Formula, System, Method, Remark, ¹⁷O quadrupole coupling constant (C_Q) [MHz]
a-InGaZnO4 (cooling rate 3 K/ps), "O atom (bonded to 2 In and 1 Zn; 2.70 Å from the defect) at an O vacancy holding one H (charge -1; as H on metal; the missing O was bonded to 2 In and 1 Ga; nearest metals Ga at 1.7 Å, In at 1.8 Å, In at 2.2 Å, Ga at 3.3 Å and Zn at 3.5 Å)", HSE06 on r2SCAN geometries, "such values missed their lab check; a learned potential made the glass; it may ionize in a larger cell; metals trap two of the electrons, and in HSE06 such forms are almost never as stable as charge +1; the sign means little, as η is near 1", -3.77